First-principles data

Within r2SCAN, the (100) face of As2In3P [Imm2, no. 44] (8.5-Å-thick slab) is found to have an ionisation energy of 5.2 eV.
Within r2SCAN, a 2D sheet of Mo2S5SeTi (remark: doubtful) is found to have an electron affinity χ of 5.9 eV.